Relaxed structures from a DFT study of the gas-phase ligand exchange TaF5 + SiCl(CH3)3 → TaClF4 + SiF(CH3)3

They can include metastable forms and fragments. Learned potentials proposed many of the starting structures.

The products' complex (3 C, 1 Cl, 5 F, 9 H, 1 Si and 1 Ta atoms, singlet), relaxed in ωB97X-D3(BJ):
20
pbc="F F F"
Ta 1.877 1.647 -1.111
F 2.773 -0.003 -1.232
F 2.822 2.526 -2.422
F 0.526 0.885 -2.195
F 2.943 2.081 0.366
F 0.775 0.517 0.439
C -1.987 0.463 -0.11
H -2.908 -0.141 -0.058
H -1.841 0.787 -1.15
H -2.127 1.357 0.516
Si -0.553 -0.539 0.479
C -0.652 -0.996 2.27
H -1.492 -1.69 2.436
H 0.271 -1.493 2.606
H -0.817 -0.107 2.898
C -0.074 -1.942 -0.621
H -0.847 -2.727 -0.583
H 0.881 -2.386 -0.299
H 0.032 -1.608 -1.663
Cl 0.397 3.368 -0.564

The reactants' complex (3 C, 1 Cl, 5 F, 9 H, 1 Si and 1 Ta atoms, singlet), relaxed in ωB97X-D3(BJ):
20
pbc="F F F"
Ta 1.433 -0.803 2.463
F 2.988 -0.746 3.456
F 1.738 0.721 1.377
F 2.083 -1.856 1.039
F 0.37 0.275 3.578
F 0.653 -2.333 3.22
C 0.931 -0.344 -1.59
H 0.979 0.095 -2.601
H 0.978 -1.439 -1.685
H 1.807 -0.007 -1.02
Si -0.648 0.186 -0.788
C -0.724 1.971 -0.311
H -0.684 2.593 -1.22
H -1.661 2.197 0.219
H 0.123 2.242 0.334
C -2.149 -0.372 -1.725
H -2.19 0.146 -2.698
H -3.074 -0.139 -1.176
H -2.12 -1.456 -1.917
Cl -0.835 -0.93 1.044
